When a V_O–2H complex near the a-Al2O3/β-Ga2O3(-201) interface (interface 1, 3.3 Å deep in β-Ga2O3) is calculated with DFT (r2SCAN) (remark: one site in one model; includes a wider rearrangement of the stack; its depth differs with its charge; not checked against measurements), the binding energy (positive if bound) relative to 2 separate atoms of interstitial H 4.3 Å into the β-Ga2O3 (Fermi level at mid-gap of β-Ga2O3) is 0.01 eV and the binding energy (positive if bound) relative to 2 separate atoms of interstitial H 4.3 Å into the β-Ga2O3 (Fermi level at the CBM of β-Ga2O3) is 1.25 eV.